Computed values

AlB2-type molybdenum diboride was studied in LDA, where its DOS within ~0.4 eV of E_F equals 0.502 states/eV per atom.